At the MACE-MPA-0 (machine-learned potential) level, rhombohedral ZrMoN2 in R-3m shows an elastic stiffness constant C44 of 125.5 GPa, a VRH Poisson's ratio of 0.360, a polycrystalline longitudinal elastic wave velocity v_l of 6.337 km/s, a polycrystalline transverse sound velocity of 2.964 km/s and a Debye temperature from elastic wave velocities of 442.6 K.
At the MACE-MPA-0 (machine-learned potential) level, rhombohedral InAl3BAs5 in R3m shows an elastic stiffness constant C44 of 24.42 GPa, a VRH Poisson's ratio of 0.324, a Vickers hardness (empirical model) of 4.357 GPa, a polycrystalline longitudinal elastic wave velocity v_l of 5.116 km/s, a polycrystalline transverse sound velocity of 2.609 km/s and a Debye temperature from elastic wave velocities of 307.1 K.
At the HSE06 level, cubic ordered Mg0.25Zn0.75S in P-43m shows an elastic stiffness constant C44 of 41.73 GPa, a VRH Poisson's ratio of 0.315, a polycrystalline longitudinal elastic wave velocity v_l of 5.612 km/s, a polycrystalline transverse sound velocity of 2.919 km/s and a Debye temperature from elastic wave velocities of 354.6 K.
According to MACE-MPA-0+D3(BJ) (machine-learned potential), Pb2Lu2ZnW2O12 in R-3 has an elastic stiffness constant C44 of 60.77 GPa, a VRH Poisson's ratio of 0.324, a polycrystalline longitudinal elastic wave velocity v_l of 4.440 km/s, a polycrystalline transverse sound velocity of 2.267 km/s and a Debye temperature from elastic wave velocities of 324.5 K.
At the PET-MAD-S 1.6 (machine-learned potential) level, tetragonal Cs2SnCl5Br in I4mm shows an elastic stiffness constant C44 of 8.29 GPa, a VRH Poisson's ratio of 0.273, a polycrystalline longitudinal elastic wave velocity v_l of 2.338 km/s, a polycrystalline transverse sound velocity of 1.307 km/s and a Debye temperature from elastic wave velocities of 135.4 K.
At the SevenNet-0 (machine-learned potential) level, NbMn8Ru3 in P3m1 shows an elastic stiffness constant C44 of 33.19 GPa, a VRH Poisson's ratio of 0.401, a polycrystalline longitudinal elastic wave velocity v_l of 5.567 km/s, a polycrystalline transverse sound velocity of 2.265 km/s and a Debye temperature from elastic wave velocities of 331.5 K.
According to MACE-MPA-0 (machine-learned potential), hexagonal AgHgAl2O4 in P-6m2 has an elastic stiffness constant C44 of 14.31 GPa and a VRH Poisson's ratio of 0.325.
At the MACE-MPA-0 (machine-learned potential) level, trigonal CuInNiSn2 in P3m1 shows an elastic stiffness constant C44 of 5.87 GPa, a VRH Poisson's ratio of 0.464, a polycrystalline longitudinal elastic wave velocity v_l of 3.064 km/s, a polycrystalline transverse sound velocity of 0.795 km/s and a Debye temperature from elastic wave velocities of 99.78 K.
At the HSE06 level, cubic ordered Mg0.25Zn0.75Se in P-43m shows an elastic stiffness constant C44 of 34.29 GPa, a VRH Poisson's ratio of 0.312, a polycrystalline longitudinal elastic wave velocity v_l of 4.445 km/s, a polycrystalline transverse sound velocity of 2.323 km/s and a Debye temperature from elastic wave velocities of 268.4 K.
According to PBEsol, tetragonal Mn4Co3Pd in P4/mmm has an elastic stiffness constant C44 of 122.1 GPa, a VRH Poisson's ratio of 0.287, a polycrystalline longitudinal elastic wave velocity v_l of 6.138 km/s, a polycrystalline transverse sound velocity of 3.354 km/s and a Debye temperature from elastic wave velocities of 487.1 K.
According to MACE-MPA-0 (machine-learned potential), tetragonal MgCoC4N4Se4 in I-4 has an elastic stiffness constant C44 of 6.63 GPa, a VRH Poisson's ratio of 0.286, a polycrystalline longitudinal elastic wave velocity v_l of 2.431 km/s, a polycrystalline transverse sound velocity of 1.331 km/s and a Debye temperature from elastic wave velocities of 152.9 K.
According to PET-OMat-S (machine-learned potential), rhombohedral tungsten diboride in R-3m has an elastic stiffness constant C44 of 242.9 GPa, a VRH Poisson's ratio of 0.210, a polycrystalline longitudinal elastic wave velocity v_l of 7.151 km/s, a polycrystalline transverse sound velocity of 4.331 km/s and a Debye temperature from elastic wave velocities of 671.3 K.